Computed values

A sheet of Bi₄Te₅S was studied in PBE+rVV10L, where its theoretical bandgap equals 0.95 eV.
Within HSE06, MgVAsO₆ (Cm) is found to have a theoretical bandgap of 3.86 eV.
Within HSE06@PBE, a sheet of ZnGeCl₆ (C2) (2 layers) is found to have a theoretical bandgap of 3.97 eV.
WC-type CrC (112̄0) (8.0 Å film) was studied in PBEsol (remark: doubtful), where its theoretical bandgap equals 0.00 eV.